clean Si(001)-2×1 covered by a two-atomic-layer Ge overlayer, neutral Ge atom on Si's site, periodic surface cell, 2.36 nm²; r²SCAN+rVV10 (remark: this method missed its lab check); segregation energy to the 3rd atomic layer from the 9th, between the dimer rows (negative = energetically favored) -0.03 eV; energy change on moving the atom from the ninth to the third layer, beneath a dimer row -0.02 eV; ΔE_seg (L9 → L4, trough site between dimer rows), <0 favourable -0.03 eV; segregation energy from the ninth to the fourth atomic layer (under a dimer row), negative if favourable 0.02 eV; segregation energy from the ninth to the sixth atomic layer, negative if favourable 0.00 eV
H-covered Si(001)-2×1, neutral S atom on Si's site, 2.36 nm² cell; RPBE//r²SCAN+rVV10 (remark: r2SCAN+rVV10 missed its lab check); segregation energy to the 3rd atomic layer from the 9th, between the dimer rows (negative = energetically favored) 0.12 eV; ΔE_seg (L9 → L4, trough site between dimer rows), <0 favourable 0.03 eV; segregation energy from the ninth to the fourth atomic layer (under a dimer row), negative if favourable 0.05 eV; segregation energy from the ninth to the sixth atomic layer, negative if favourable -0.01 eV; segregation energy from the ninth atomic layer to the top atomic layer, with that site's H gone to the gas as ½ H2 (negative if favourable) -1.21 eV